{"formula": "BaCaCdAs2", "sg": "Cmc21", "case": "(100) surface, 8.8 Å film", "xc": "DFT (LDA)", "remark": "doubtful: it includes the strain energy of another functional's geometry", "surface energy per unit area [J/m2]": 0.90}
{"formula": "monoclinic Hf2Se3", "sg": "P2_1/m, monoclinic", "case": "(100) surface, slab thickness = 12.7 Å", "xc": "DFT-r2SCAN", "surface energy per unit area [J/m2]": 0.70}
{"formula": "trigonal LaSnSbO6", "sg": "P312, trigonal", "case": "(11-20) surface, slab thickness = 5.3 Å", "xc": "DFT-r2SCAN", "surface energy per unit area [J/m2]": 1.29}
{"formula": "tetragonal RhPtCu4", "sg": "P4/mmm, tetragonal", "case": "(110) surface, slab thickness = 7.7 Å", "xc": "AM05", "remark": "doubtful: it includes the strain energy of another functional's geometry", "surface energy per unit area [J/m2]": 2.31}
{"formula": "monoclinic TaTe2Br2", "sg": "C2/m, monoclinic", "case": "(110) surface, slab thickness = 11.1 Å", "xc": "DFT-r2SCAN", "remark": "doubtful: it includes the strain energy of another functional's geometry", "surface energy per unit area [J/m2]": -0.02}
{"formula": "orthorhombic Ag2GeSSe2", "sg": "Cmc2_1, orthorhombic", "case": "(100) surface, slab thickness = 12.1 Å", "xc": "DFT-r2SCAN", "surface energy per unit area [J/m2]": 0.13}
{"formula": "rhombohedral MgHf2C", "sg": "R-3m, rhombohedral", "case": "(11-20) surface, slab thickness = 9.8 Å", "xc": "TM", "remark": "doubtful: it includes the strain energy of another functional's geometry", "surface energy per unit area [J/m2]": 2.40}
{"formula": "tetragonal CrPd8", "sg": "I4/mmm, tetragonal", "case": "(100) surface, slab thickness = 12.3 Å", "xc": "DFT-HSE06", "remark": "not the ground state; doubtful: it includes the strain energy of another functional's geometry", "surface energy per unit area [J/m2]": 1.53}